Calculated properties

anatase-type TiO₂ with Ti-site co-doping by 1 In and 1 Sb per 16 formula units (relaxed to zero stress, lowest-energy configuration sampled) was studied in r²SCAN+rVV10 (remark: this method missed its lab check; the rutile cell can't hold a distortion that may lower it; these methods wrongly put other TiO2 phases below rutile), where its total energy with respect to the rutile phase equals 36.2 meV per formula unit.
Within RPBE//r²SCAN+rVV10, the etch reaction MgO(s) + 2 HCl(g) + NMe3(g) → MgCl2(NMe3)(g) + H2O(g) of bulk solid phase of MgO (Fm-3m) (remark: only r2SCAN+rVV10 has a lab check's verdict) is found to have an energy change of the overall reaction per etched atom of -0.39 eV.
Within r²SCAN+rVV10, the reaction O-H* + Ta(NtBu)(NEt2)3 → O-Ta(NtBu)(NEt2)2* + HNEt2 (first ligand exchange) on hydroxylated α-Al₂O₃(0001) surface (15.3 bridging OH nm⁻²) (surface supercell of 1.37 nm²) (remark: this method missed its lab check on barriers) is found to have an activation barrier from the adsorbed state of 1.04 eV, a relative energy of the transition state (zero = separated reactants) of -0.22 eV and an E_a,rev (from an intermediate) of 0.24 eV.
Within CCSD(T) with measured sublimation enthalpies, the reaction Ti(CH3)2Cp2(g) + 16 H2(g) → Ti(s) + 12 CH4(g) is found to have an enthalpy of reaction at 298 K of -9.85 eV.
Within PBE0-D3(BJ)//ωB97X-D3(BJ), gas-phase loss of pyridine from Ru(CO)₄(py) (py: pyridine) (remark: not checked against measurements) is found to have a 0 K bond dissociation energy of 1.06 eV.
The reaction CH3* + H* → CH4(g) (recombinative desorption) at two neighbouring top atoms (N-CH3 and N-H) on InN(0001̄) with H background coverage around the reaction site (H-covered to 0.75 monolayer, 1.30 nm² periodic surface cell) was studied in RPBE//r²SCAN+rVV10 (remark: not checked against measurements; its electronic state is in doubt), where its energy change of reaction up to the adsorbed products equals 3.16 eV and its desorption energy of the gaseous product equals -0.07 eV.
Within rev-vdW-DF2, C49-TiSi₂(021), Si-terminated, with one Si at 5.4 Å depth replaced by Pd (a shortest, c intermediate, b longest axis) (remark: the real surface would probably be partly covered by its own adatoms) is found to have a height of the palladium atom over the uppermost atoms of the pristine surface of -5.47 Å, an off-center displacement of Pd of 0.17 Å, a r(Pd–nearest Si) of 2.40 Å, a r(Pd–nearest Ti) of 2.66 Å, a Bader effective charge of Pd of -1.06 e and a maximum displacement of the host atoms of 0.16 Å.
Within r²SCAN with HSE06 band edges, the point defect Cd_Mg in ordered Mg₀.₂₅Zn₀.₇₅Se (P4̄3m) (chemically ordered alloy, growth conditions giving the lowest formation energy, Δμ(Cd) = -1.49 eV, Δμ(Mg) = -2.91 eV with respect to elemental Cd and Mg) (remark: not checked against measurements) is found to have an E_f(q = +2, E_F = E_VBM) of 0.90 eV, an E_f(q = 0, E_F = E_VBM) of 0.00 eV and a formation energy with the Fermi level at midgap of 0.00 eV.
A Ge-for-Si substitution paired with a vanadium-for-Si substitution in 4H-carborundum (4H polytype, charge 0, spin 1/2, on the hexagonal site of Si and the quasi-cubic site of Si, about Cs symmetry, nucleus: Ge with 4 C at 1.95 to 1.97 Å, part of the defect, 3.14 Å from the atom with the most spin) was studied in r²SCAN on HSE06 geometries (remark: the isotropic part lacks core polarization), where its ⁷³Ge isotropic HF parameter a equals -0.48 MHz and its ⁷³Ge axial hyperfine parameter b (defined by A∥ = a + 2b) equals 0.22 MHz.
Au on Si's site next to interstitial Mn in diamond cubic Si (Fd-3m) (charge +1, spin 3/2, about C3v symmetry, nucleus: Mn with 9 Si at 2.51 to 2.77 Å and 1 Au at 2.57 Å, part of the defect and with the most spin) was studied in DD-PBE0 on HSE06 geometries (remark: transition-metal guests' couplings missed their lab check; may be spin-contaminated; sensitive to the k-mesh; the orbital term is left out, and may be large), where its isotropic hyperfine constant a of ⁵⁵Mn equals -50.1 MHz and its A_aniso(⁵⁵Mn) (A∥ = A_iso + 2A_aniso) equals -6.57 MHz.
An O atom (bonded to 3 Ga; 2.65 Å from the defect) at an O vacancy holding two H (charge +2; as one H on metal and a hydroxyl; the missing O was bonded to 3 Ga; nearest metals Ga at 1.8 Å, Ga at 1.9 Å, Ga at 2.3 Å, Ga at 3.0 Å and Ga at 3.7 Å) in Ga₂O₃ in the amorphous state was studied in LAK on r²SCAN geometries (remark: such values missed their lab check; a learned potential made the glass), where its ¹⁷O NMR quadrupolar coupling parameter C_Q equals 6.53 MHz.
the aqueous conversion of [Zr(H3SiO4)2(H2O)6]²⁺ (dodecahedral, singlet, ligand bound by 2 O, protonated at O ×6) to [Zr(H3SiO4)2(H2O)4]²⁺ (octahedral, singlet, ligand bound by 2 O, protonated at O ×6) (balanced by liquid water; ligand, in any protonation state: silicate) was studied in PBE0-D3(BJ)/SMD//B3LYP-D4 with no outer waters (remark: not checked against measurements), where its standard Gibbs free energy change at 25 °C equals -11.3 kJ/mol.